First-principles data

We ran HSE06 with spin–orbit coupling on electrons in KCuHfS3 in Cmcm and found that its thermoelectric power (TEP) at 900 K with doping of 1e+18 per cubic centimetre is -707 μV/K, its thermoelectric power (TEP) at 900 K with doping of 1e+19 per cubic centimetre is -509 μV/K, its thermoelectric power (TEP) at 900 K with doping of 1e+20 per cubic centimetre is -312 μV/K and its thermoelectric power (TEP) at 900 K with doping of 1e+21 per cubic centimetre is -118 μV/K.
When holes in K3PtH5 in P4/mbm is calculated with HSE06 with spin–orbit coupling, the maximum power factor divided by relaxation time at 300 K is 4.6 ×10¹⁰ W/(m K² s), the maximum power factor divided by relaxation time at 600 K is 8.5 ×10¹⁰ W/(m K² s) and the maximum power factor divided by relaxation time at 900 K is 12 ×10¹⁰ W/(m K² s).